{"compound": "cobalt disilicide", "space_group": "#225", "system": "cleavage along a (111) plane doped with Ta at Co sites, fluorite prototype, 2.05 Ta/nm² or 1 per 4 primitive cells in the plane, uncharged cell, cleavage between planes with d = 1.53 Å, Si outermost on both fracture surfaces", "method": "r2SCAN+rVV10 on r2SCAN geometries", "remark": "not checked against measurements", "change in the work of rigid separation from the pure host value, per tantalum atom [eV]": -0.45, "peak cohesive stress in unrelaxed cleavage, approximated by the stress at r2SCAN's peak-stress opening [GPa]": 30.5, "relative change in peak traction compared with the pure crystal, estimated at the r2SCAN peak opening [%]": -4.3}
{"compound": "Ru", "space_group": "P63/mmc", "system": "cleavage through a sheet of Ta on Ru sites in the (0001) plane, 15.79 Ta per nm² or 1 per primitive cell of the plane, neutral cell, cut between atomic planes 2.13 Å apart", "method": "PBEsol on rescaled r2SCAN geometries", "remark": "not checked against measurements; may be of another magnetic state", "change in the work of rigid separation from the pure host value, per tantalum atom [eV]": -0.06, "peak cohesive stress in unrelaxed cleavage, approximated by the stress at r2SCAN's peak-stress opening [GPa]": 40.0, "relative change in peak traction compared with the pure crystal, estimated at the r2SCAN peak opening [%]": -2.8}